Calculated properties

Compound	Space group	Case	Functional	Remark	Result
sapphire (aluminum oxide)	-	C–Mg complex (C$_{Al}$–Mg$_{Al}$), charge +3, spin 3/2, about C1 symmetry, nucleus: O with 4 Al at 1.88 to 2.07 Å, 4.59 Å from the atom with the most spin	HSE	the ground state is unsure	a$_{iso}$(¹⁷O) -11.5 MHz; uniaxial hyperfine constant b of the oxygen-17 nucleus (A∥ = a + 2b) -13.9 MHz; eQV_zz/h at the ¹⁷O nucleus -2.49 MHz; η$_{EFG}$ 0.51; spin density integrated over the atom's Voronoi cell 0.243 electrons; l = 0 projected spin population in the atom's PAW sphere 0.006 electrons
zirconium silicate	I4$_{1}$/amd	H–H complex (H$_{i}$–H$_{i}$), charge +1, spin 1/2, about C1 symmetry, nucleus: O with 1 Si at 1.61 Å and 2 Zr at 2.16 to 2.21 Å, 2.16 Å from the atom with the most spin	HSE	this charge is never the stable one	a$_{iso}$(¹⁷O) 2.11 MHz; uniaxial hyperfine constant b of the oxygen-17 nucleus (A∥ = a + 2b) -2.28 MHz; spin density integrated over the atom's Voronoi cell 0.039 electrons; p-projected spin magnetization within the atom's PAW sphere 0.004 electrons
monoclinic hafnia	P2$_{1}$/c	C–In complex (C$_{O}$–In$_{Hf}$), charge 0, spin 1/2, on the O site with 3 Hf at a mean 2.08 Å, about C1 symmetry, nucleus: O with 4 Hf at 2.12 to 2.26 Å, 2.64 Å from the atom with the most spin	r2SCAN on HSE06 geometries	in a test radical the isotropic part was over 25% off the all-electron value	a$_{iso}$(¹⁷O) -13.0 MHz; uniaxial hyperfine constant b of the oxygen-17 nucleus (A∥ = a + 2b) -3.41 MHz
rock-salt magnesium oxide	-	B–Ga complex (B$_{Mg}$–Ga$_{Mg}$), charge +1, spin 1/2, about Cs symmetry, nucleus: O with 1 B at 1.53 Å and 5 Mg at 2.09 to 2.39 Å, 1.53 Å from the atom with the most spin	PBEsol on HSE06 geometries	this charge is never the stable one	a$_{iso}$(¹⁷O) -72.2 MHz; uniaxial hyperfine constant b of the oxygen-17 nucleus (A∥ = a + 2b) -4.76 MHz; eQV_zz/h at the ¹⁷O nucleus -4.26 MHz; spin density integrated over the atom's Voronoi cell 0.040 electrons
beta-gallium(III) oxide	C2/m	Ca–In complex (Ca$_{Ga}$–In$_{Ga}$), charge 0, spin 1/2, on the Ga site with 6 O at a mean 2.00 Å and the Ga site with 6 O at a mean 2.00 Å, about C1 symmetry, nucleus: O with 3 Ga at 1.86 to 1.95 Å, 2.76 Å from the atom with the most spin	PBEsol on HSE06 geometries	-	a$_{iso}$(¹⁷O) -5.33 MHz; uniaxial hyperfine constant b of the oxygen-17 nucleus (A∥ = a + 2b) -10.8 MHz; eQV_zz/h at the ¹⁷O nucleus 5.87 MHz; spin density integrated over the atom's Voronoi cell 0.067 electrons
monoclinic ZrO2	P21/c	C on O's site next to Sc on Zr's site, charge +1, spin 1, on the O site with 3 Zr at a mean 2.09 Å, about C1 symmetry, nucleus: O with 1 C at 1.31 Å, 1 Sc at 2.18 Å and 2 Zr at 2.22 to 2.86 Å, 1.31 Å from the atom with the most spin	HSE	-	a$_{iso}$(¹⁷O) -12.8 MHz; uniaxial hyperfine constant b of the oxygen-17 nucleus (A∥ = a + 2b) 11.6 MHz; eQV_zz/h at the ¹⁷O nucleus -5.56 MHz; η$_{EFG}$ 0.50; spin density integrated over the atom's Voronoi cell 0.272 electrons; l = 0 projected spin population in the atom's PAW sphere 0.004 electrons
cubic Y2O3	Ia-3	Hf on Y's site next to interstitial H, charge +1, spin 1/2, on the Y site with 6 O at a mean 2.28 Å, about C1 symmetry, nucleus: O with 4 Y at 2.26 to 2.33 Å and 1 H at 2.48 Å, 2.48 Å from the atom with the most spin	HSE	this charge is never the stable one	a$_{iso}$(¹⁷O) -14.0 MHz; uniaxial hyperfine constant b of the oxygen-17 nucleus (A∥ = a + 2b) -9.46 MHz; eQV_zz/h at the ¹⁷O nucleus -1.13 MHz; η$_{EFG}$ 0.46; spin density integrated over the atom's Voronoi cell 0.053 electrons; l = 0 projected spin population in the atom's PAW sphere 0.002 electrons
HfSiO4	I41/amd	Bi on Hf's site, charge 0, spin 1/2, about D2d symmetry, nucleus: O with 1 Si at 1.62 Å and 2 Hf at 2.09 to 2.29 Å, 4.57 Å from the atom with the most spin, mean of 4 alike	DD-PBE0 on HSE06 geometries	-	a$_{iso}$(¹⁷O) -5.86 MHz; uniaxial hyperfine constant b of the oxygen-17 nucleus (A∥ = a + 2b) -2.63 MHz; spin density integrated over the atom's Voronoi cell 0.014 electrons
wurtzite zinc oxide	-	Cu–S complex (Cu$_{Zn}$–S$_{O}$), charge +2, spin 1/2, about C1 symmetry, nucleus: O with 4 Zn at 1.94 to 1.99 Å, 5.43 Å from the atom with the most spin	DD-PBE0 on HSE06 geometries	-	a$_{iso}$(¹⁷O) -5.74 MHz; uniaxial hyperfine constant b of the oxygen-17 nucleus (A∥ = a + 2b) -1.91 MHz; eQV_zz/h at the ¹⁷O nucleus -0.80 MHz; spin density integrated over the atom's Voronoi cell 0.012 electrons
c-indium(III) oxide	-	Ga–Mg complex (Ga$_{In}$–Mg$_{In}$), charge 0, spin 1/2, on the In site with 6 O at a mean 2.18 Å and the In site with 6 O at a mean 2.19 Å, about C1 symmetry, nucleus: O with 1 Mg at 2.09 Å and 3 In at 2.18 to 2.29 Å, 2.58 Å from the atom with the most spin	PBEsol on HSE06 geometries	a lower, rearranged state exists	a$_{iso}$(¹⁷O) -17.2 MHz; uniaxial hyperfine constant b of the oxygen-17 nucleus (A∥ = a + 2b) -33.5 MHz; eQV_zz/h at the ¹⁷O nucleus 2.34 MHz; spin density integrated over the atom's Voronoi cell 0.216 electrons
hexagonal lanthana	P$\bar{3}$m1	N–N complex (N$_{O}$–N$_{O}$), charge +1, spin 1/2, on the O site with 6 La at a mean 2.73 Å and the O site with 4 La at a mean 2.39 Å, about Cs symmetry, nucleus: O with 4 La at 2.35 to 2.43 Å, 4.96 Å from the atom with the most spin	r2SCAN on HSE06 geometries	this charge is never the stable one; in a test radical the isotropic part was over 25% off the all-electron value	a$_{iso}$(¹⁷O) -3.03 MHz; uniaxial hyperfine constant b of the oxygen-17 nucleus (A∥ = a + 2b) -0.83 MHz
low quartz (silica)	-	Ga–Li complex (Ga$_{Si}$–Li$_{i}$), charge +1, spin 1/2, about C1 symmetry, nucleus: O with 2 Si at 1.59 to 1.64 Å, 2.52 Å from the atom with the most spin	DD-PBE0 on HSE06 geometries	HSE06, which gave the structure, may spread the hole too far	a$_{iso}$(¹⁷O) -12.4 MHz; uniaxial hyperfine constant b of the oxygen-17 nucleus (A∥ = a + 2b) -8.62 MHz; eQV_zz/h at the ¹⁷O nucleus -5.20 MHz; spin density integrated over the atom's Voronoi cell 0.043 electrons
4H-SiC	P63mc	O on C's site next to Ti on Si's site, 4H polytype, charge +1, spin 1/2, on the hexagonal site of C and the quasi-cubic site of Si, about Cs symmetry, nucleus: O with 3 Si at 1.90 to 1.92 Å and 1 Ti at 2.13 Å, part of the defect, 2.13 Å from the atom with the most spin	PBEsol on HSE06 geometries	-	a$_{iso}$(¹⁷O) -10.9 MHz; uniaxial hyperfine constant b of the oxygen-17 nucleus (A∥ = a + 2b) -3.10 MHz; eQV_zz/h at the ¹⁷O nucleus 3.72 MHz; spin density integrated over the atom's Voronoi cell 0.041 electrons
rutile GeO2	P42/mnm	Ru on Ge's site, charge +1, spin 3/2, about D2h symmetry, nucleus: O with 3 Ge at 1.87 to 1.92 Å, 4.41 Å from the atom with the most spin, mean of 8 alike	PBEsol on HSE06 geometries	not a gapped ground state in this method	a$_{iso}$(¹⁷O) -0.35 MHz; uniaxial hyperfine constant b of the oxygen-17 nucleus (A∥ = a + 2b) -0.44 MHz; eQV_zz/h at the ¹⁷O nucleus 7.69 MHz; spin density integrated over the atom's Voronoi cell 0.006 electrons
HZO	Pc	Al–Ti complex (Al$_{Zr}$–Ti$_{Hf}$), polar orthorhombic phase, Hf and Zr in alternate (001) planes, charge 0, spin 1/2, about C1 symmetry, nucleus: O with 1 Ti at 1.96 Å and 2 Zr at 2.03 to 2.28 Å, 2.7 Å from the atom with the most spin	DD-PBE0 on HSE06 geometries	a lower, rearranged state exists	a$_{iso}$(¹⁷O) -7.12 MHz; uniaxial hyperfine constant b of the oxygen-17 nucleus (A∥ = a + 2b) -7.97 MHz; eQV_zz/h at the ¹⁷O nucleus 1.99 MHz; spin density integrated over the atom's Voronoi cell 0.045 electrons
h-boron nitride	P6$_{3}$/mmc	Al–O complex (Al$_{B}$–O$_{N}$), at the measured lattice, charge 0, spin 1/2, about Cs symmetry, nucleus: O with 2 B at 1.43 Å and 1 Al at 1.88 Å, part of the defect, 3.26 Å from the atom with the most spin	PBEsol on HSE06 geometries	-	a$_{iso}$(¹⁷O) -56.5 MHz; uniaxial hyperfine constant b of the oxygen-17 nucleus (A∥ = a + 2b) -6.06 MHz; eQV_zz/h at the ¹⁷O nucleus -4.99 MHz; spin density integrated over the atom's Voronoi cell 0.053 electrons
IGZO	P2/m	W incorporated on the In sublattice (W$_{In}$), Ga and Zn ordered in rows, charge +1, spin 1, on the In site with 6 O at a mean 2.19 Å, about C2h symmetry, nucleus: O with 1 Ga at 1.99 Å, 1 W at 2.12 Å and 2 In at 2.24 Å, 2.12 Å from the atom with the most spin, mean of 2 alike	r2SCAN on HSE06 geometries	sensitive to the k-mesh; in a test radical the isotropic part was over 25% off the all-electron value	a$_{iso}$(¹⁷O) -4.98 MHz; uniaxial hyperfine constant b of the oxygen-17 nucleus (A∥ = a + 2b) 1.27 MHz
anatase titanium dioxide	I4$_{1}$/amd	vanadium incorporated on the Ti sublattice, charge -1, spin 1, about C2v symmetry, nucleus: O with 2 Ti at 1.88 to 1.89 Å and 1 V at 2.07 Å, 2.07 Å from the atom with the most spin	r2SCAN on HSE06 geometries	in a test radical the isotropic part was over 25% off the all-electron value	a$_{iso}$(¹⁷O) 0.19 MHz; uniaxial hyperfine constant b of the oxygen-17 nucleus (A∥ = a + 2b) -1.24 MHz
wurtzite aluminum nitride	P6$_{3}$mc	O–Si complex (O$_{N}$–Si$_{Al}$), charge -1, spin 1/2, about Cs symmetry, nucleus: O with 3 Al at 1.75 to 1.82 Å, part of the defect, 2.73 Å from the atom with the most spin	DD-PBE0 on HSE06 geometries	-	a$_{iso}$(¹⁷O) 6.63 MHz; uniaxial hyperfine constant b of the oxygen-17 nucleus (A∥ = a + 2b) -3.90 MHz; eQV_zz/h at the ¹⁷O nucleus 3.76 MHz; spin density integrated over the atom's Voronoi cell 0.021 electrons
cubic gallium phosphide	-	O–vacancy complex (O$_{P}$–V$_{Ga}$), charge 0, spin 1, about C3v symmetry, nucleus: O with 3 Ga at 1.99 Å, part of the defect, 4.25 Å from the atom with the most spin	HSE	-	a$_{iso}$(¹⁷O) 0.85 MHz; uniaxial hyperfine constant b of the oxygen-17 nucleus (A∥ = a + 2b) 0.01 MHz; eQV_zz/h at the ¹⁷O nucleus 7.42 MHz; η$_{EFG}$ 0.00; spin density integrated over the atom's Voronoi cell 0.002 electrons; p-projected spin magnetization within the atom's PAW sphere 0.001 electrons